When ordered CsCeSe0.5S1.5 [P3m1] is calculated with r2SCAN+rVV10, the V/N is 32 Å³ per atom. When CuMgP4O12 [C2/c] is calculated with DFT (r2SCAN), the elastic constant C44 is 70.8 GPa, the elastic constant C55 is 44.3 GPa, the elastic constant C66 is 46.8 GPa, the elastic constant C15 is -0.9 GPa, the elastic constant C25 is 4.7 GPa and the elastic constant C35 is 9.8 GPa. When CH8N10 [P-1] is calculated with r2SCAN+rVV10, the electron effective mass me* at 18° to [10−1] is 5.4 mₑ, the electron m* at 24° relative to the a axis is 9.0 mₑ and the conduction-band effective mass 15° off the ac-plane normal is 26 mₑ. When K3TeI7 [Cm] is calculated with r2SCAN+rVV10, the shortest Te–I bond length is 2.88 angstrom and the shortest K–I bond length is 3.38 angstrom.